First-principles data

B2GP-PLYP-D3(BJ)//ωB97X-D3(BJ) run on the gas-phase dissociative ionization e⁻ + Co(NH2)(chd) → Co(chd)⁺ + NH2 + 2 e⁻, chd: 1,3-cyclohexadiene (remark: not checked against measurements; a ground state's spin is unsure; spin-contaminated) finished: thermodynamic energy threshold E_thr at 0 K = 8.67 eV
B2GP-PLYP-D3(BJ)//ωB97X-D3(BJ) run on dissociative ionization of gaseous HfO(OH)₂ by electron impact to give HfO(OH) + OH⁺ + 2 e⁻ (remark: not checked against measurements) finished: thermodynamic energy threshold E_thr at 0 K = 18.06 eV